Calculations on C12H10O2PbS2 in P21/c with r2SCAN+rVV10 yield a ΔE_hull of 184 meV atom⁻¹, a cohesion energy of 5.02 eV atom⁻¹, a density ρ of 2.65 g/cm³ and a formation energy with SOC of -0.165 eV atom⁻¹.
With HSE06 hybrid DFT, we obtain for La vacancy in LaTa3O9 in Pnma (remark: further charges may be stable) a (3+/2+) charge transition level above the VBM of 0.04 eV, a (3+/2+) charge transition level below the CBM of 4.26 eV, a (2+/+) charge transition level above the VBM of 0.94 eV, a (2+/+) charge transition level below the CBM of 3.36 eV, a (+/−) charge transition level above the VBM of 1.13 eV and a (+/−) charge transition level below the CBM of 3.17 eV.